trigonal Ga2BP3 [P3m1, no. 156]
functional: PET-OMat-S (machine-learned potential)
elastic tensor component C44: 54.56 GPa
VRH Poisson's ratio: 0.238
Vickers hardness predicted by an empirical model: 9.001 GPa
longitudinal wave speed c_L in a polycrystal: 6.749 km s⁻¹
transverse elastic wave velocity in the polycrystal: 3.955 km s⁻¹
θ_D from elastic constants: 501.3 K

ZrSnS2Se2 [Cm], Bi substituting for Sn (5-fold site), 1 in 4
functional: r2SCAN+SOC
remark: doubtful: it includes the strain energy of another functional's geometry
substitutional energy: 1.1 eV